First-principles data

| Crystal | Space group | Case | Method | Remark | Result |
|---|---|---|---|---|---|
| Ba2CoO6S | #5 | - | DFT-r2SCAN | - | net spin moment 0.3 Bohr magnetons per atom |
| ScGaN2 | P4/mmm | +1.6% uniaxial strain along [110] | DFT-PBE | - | energy difference ΔE with respect to the unstrained lattice 2.118 meV per atom; axial stress under uniaxial loading (tensile positive) 3.849 GPa |
| Bi2SeTe2 | #166 | under biaxial strain of -1.5% in the (0001) plane | DFT (LDA) | - | softest optical mode frequency at q = 0 (negative if unstable) 43.14 cm⁻¹ |
| HfSiSe | P4/nmm | +2% biaxial strain in the (001) plane | DFT-r2SCAN | without LO-TO splitting | highest optical phonon frequency at Γ 336 cm⁻¹ |
| I3N3Ni2Sc2 | #187 | - | HSEsol | - | net spin moment 0.2 Bohr magnetons per atom |
| AlBiO3 | #148 | at 4.5 gigapascals | DFT-PBEsol | - | computed VBM–CBM gap 2.6 eV |
| Be2Ru | P63/mmc | - | DFT-PBEsol | - | D(E) averaged from about 0.4 eV below to about 0.4 eV above EF 0.622 states/eV per atom |
| AlGaIn4N6 | #156 | - | DFT-PBEsol | doubtful | formation enthalpy -0.3 eV atom⁻¹ |